At the ωB97X-D3(BJ) level, gaseous SiH2(NiPr2)⁻ (singlet, anion of: (diisopropylamido)dihydridosilicon) shows a shortest centre–ligand Si–H bond distance of 1.545 Å, a longest center-to-ligand Si–H distance of 1.559 Å, a Si–N distance of 1.819 Å, a H-Si-H bond angle of 94 °, a smallest angle subtended at silicon by its hydrogen and nitrogen neighbours of 97 ° and a largest ∠H–Si–N of 100 °.
At the ωB97X-D3(BJ) level, gaseous SiH2(NEtMe)⁻ (singlet, anion of: (ethylmethylamido)dihydridosilicon) shows a shortest centre–ligand Si–H bond distance of 1.543 Å, a longest center-to-ligand Si–H distance of 1.565 Å, a Si–N distance of 1.829 Å, a H-Si-H bond angle of 93 °, a smallest angle subtended at silicon by its hydrogen and nitrogen neighbours of 97 ° and a largest ∠H–Si–N of 99 °.
According to ωB97X-D3(BJ), gaseous SiH2(CO)⁻ (doublet, anion of: carbonyldihydridosilicon) has a shortest centre–ligand Si–H bond distance of 1.522 Å, a longest center-to-ligand Si–H distance of 1.534 Å, a Si–C distance of 1.944 Å, a smallest angle subtended at silicon by its carbon and hydrogen neighbours of 96 °, a largest ∠C–Si–H of 98 ° and a H-Si-H bond angle of 97 °.
According to ωB97X-D3(BJ), gaseous SiH3(OPh)⁻ (doublet, anion of: (phenoxy)silane) (remark: the ion is at best metastable) has a shortest centre–ligand Si–H bond distance of 1.510 Å, a longest center-to-ligand Si–H distance of 1.578 Å, a Si–O distance of 1.882 Å, a narrowest H–Si–H angle of 96 °, a widest H–Si–H angle of 108 ° and a smallest angle subtended at silicon by its hydrogen and oxygen neighbours of 89 °.
According to ωB97X-D3(BJ), gaseous SiH2(NH2)⁻ (singlet, anion of: amidodihydridosilicon) has a shortest centre–ligand Si–H bond distance of 1.542 Å, a longest center-to-ligand Si–H distance of 1.557 Å, a Si–N distance of 1.832 Å, a H-Si-H bond angle of 93 °, a smallest angle subtended at silicon by its hydrogen and nitrogen neighbours of 98 ° and a largest ∠H–Si–N of 102 °.
According to ωB97X-D3(BJ), gaseous SiH2(thf)⁻ (doublet, in loosely held pieces, anion of: dihydrido(tetrahydrofuran)silicon) has a d_min(Si–H) of 1.549 Å and a Si–O distance of 5.127 Å.
At the ωB97X-D3(BJ) level, gaseous SiH2(AsH3)⁺ (doublet, rearranged, cation of: (arsine)dihydridosilicon) shows a d_min(Si–H) of 1.469 Å and a Si–As distance of 2.400 Å.
At the ωB97X-D3(BJ) level, gaseous SiH2(NMe2)⁻ (singlet, anion of: (dimethylamido)dihydridosilicon) shows a shortest centre–ligand Si–H bond distance of 1.541 Å, a longest center-to-ligand Si–H distance of 1.564 Å, a Si–N distance of 1.828 Å, a H-Si-H bond angle of 93 °, a smallest angle subtended at silicon by its hydrogen and nitrogen neighbours of 96 ° and a largest ∠H–Si–N of 99 °.